## In5GaAsPSb4 (#8), uniaxial strain ∥ [100]: -0.5%
DFT (r2SCAN) results
longest Sb–neighbour distance in the first coordination sphere: 2.857 angstrom
mean transverse normal strain: 0.166 %

## Ba2SrO3 (#63)
DFT (r2SCAN) results
cell length a: 11.21 angstrom
b-axis length: 6.398 angstrom
c-axis lattice parameter: 6.464 angstrom
theoretical density: 5.877 g/cm³
mean NN distance: 2.629 angstrom
shortest bond length from O to its first coordination sphere: 2.581 angstrom

## ordered In0.8Ga0.2Sb (#44)
DFT (r2SCAN) results
remark: without LO-TO splitting
highest phonon wavenumber at q = 0 (without LO–TO splitting): 202 1/cm

## ordered Ta0.5Nb0.5Pt (#12), biaxial ε_∥ = +0.8%, (001) plane
DFT (r2SCAN) results
longest Pt–neighbour distance in the first coordination sphere: 2.924 angstrom
out-of-plane strain ε_⊥ for the (001) orientation: -0.587 %

## ZnPbSb2 (#122)
DFT (r2SCAN) results
DOS near E_F (about ±0.4 eV): 0.142 states/eV per atom
Γ-point frequency of the computational cell's topmost phonon branch: 195.7 1/cm

## TlHBr (Immm)
DFT (LDA) results
average high-frequency dielectric constant: 4.153
long-wavelength refractive index n_∞ averaged over polarisation directions: 2.038

## HfTiSi (#189)
DFT (r2SCAN) results
electron-phonon resistivity at 300 K: 27.6 μΩ-cm

## Au2HgCl3I (#1)
hybrid DFT (HSE06) results
calculated energy band gap: 1.96 eV

## Sc2PSe (P4/mmm)
MACE-MPA-0 (machine-learned potential) results
formation energy from the elements: -1.61 eV atom⁻¹

## SbF3 (#40), pressurized to 0.5 GPa
PET-OMAD-S+D3(BJ) (machine-learned potential) results
remark: without LO-TO splitting
highest phonon wavenumber at q = 0 (without LO–TO splitting): 535 1/cm

## Pt3Ni2Cu (P4/mmm)
PET-OMat-S (machine-learned potential) results
remark: without LO-TO splitting
highest phonon wavenumber at q = 0 (without LO–TO splitting): 235 1/cm

## ZrWMo2Si8 (#123)
DFT (r2SCAN) results
DOS near E_F (about ±0.4 eV): 0.194 states/eV per atom

## Sc2InY2N5 (#12)
optB88-vdW results
hole effective mass m_h* harmonically averaged over directions: 0.554 m0

## KCuInGaTe4 (I-4)
HISS+SOC results
remark: doubtful: it relaxed to a cell whose proportions differ from the given one's by over 8%
calculated energy band gap: 1.14 eV

## GdCuOSe (#129)
PBEsol+SOC results
maximum local spin moment: 6.720 Bohr magnetons
magnitude of the largest atomic orbital magnetic moment: 0.027 Bohr magnetons

## TiTaNbRh (#216), at the lattice parameters of TiTaMoRh
rSCAN results
DOS near E_F (about ±0.2 eV): 0.866 states/eV per atom